crystal & space group & case & method & ordering energy by a learned potential, in cells that it relaxed and DFT didn't [meV per atom] \\
\hline
TiW7 & Im-3m & pair: Ti W & a learned potential, in random cells that it relaxed and DFT didn't & 5 \\
CoNiGa$_2$ & No. 225 & pair: Co Ni & a learned potential, in random cells that it relaxed and DFT didn't & -11 \\
Zr$_2$Se$_3$S$_3$ & No. 6 & pair: S Se & a learned potential, in random cells that it relaxed and DFT didn't & -19 \\
Sc$_3$AsTe$_3$ & No. 214 & pair: As Te & a learned potential, in random cells that it relaxed and DFT didn't & 95 \\
Sc$_4$NiAl & No. 216 & pair: Al Ni & a learned potential, in random cells that it relaxed and DFT didn't & 37 \\
RbLiMgO$_2$ & No. 12 & pair: Li Mg & a learned potential, in random cells that it relaxed and DFT didn't & 54 \\
In$_2$TeS$_2$ & No. 109 & pair: S Te & a learned potential, in random cells that it relaxed and DFT didn't & 53 \\
Pd2ZrIn & Fm-3m & pair: In Zr & a learned potential, in random cells that it relaxed and DFT didn't & 129 \\